First-principles data

With hybrid DFT (HSE06), we obtain for an O vacancy near the interface of amorphous Al2O3 on amorphous InGaZnO4 (1.4 Å into the amorphous Al2O3 from interface 2) (remark: one site in one model; a metastable level; this method missed its lab check) an ε(+1/0) − E_VBM, a-InGaZnO4 of 2.61 eV.
Calculations on interstitial-type O defect near the boundary of non-crystalline SiO2 on non-crystalline InGaZnO4 (in the amorphous InGaZnO4 layer, 6.2 Å away from interface 2, +2 state bound to 1 In + 1 O + 1 Zn, -2 state to 2 Ga + 1 In + 1 Zn) with HISS (remark: one site in one model; a metastable level in HSE06; the defect moves or rebonds away from this site; the same calculation in HSE06 missed its lab check) yield an ε(+1/0) − E_VBM, a-InGaZnO4 of 1.57 eV.
Calculations on an O vacancy near the interface of amorphous HfO2 on amorphous InGaZnO4 (5.1 Å into the amorphous InGaZnO4 from interface 1, at a site bonded to 2 Ga + 1 In + 1 Zn) with hybrid DFT (HSE06) (remark: one site in one model; a metastable level; the glass itself may hold the carrier; this method missed its lab check) yield an ε(+1/0) − E_VBM, a-InGaZnO4 of 2.22 eV, an E_CBM(a-InGaZnO4) − ε(+1/0) of 0.40 eV, an ε(+1/0) − E_VBM, a-HfO2 of 1.98 eV and an E_CBM(a-HfO2) − ε(+1/0) of 3.57 eV.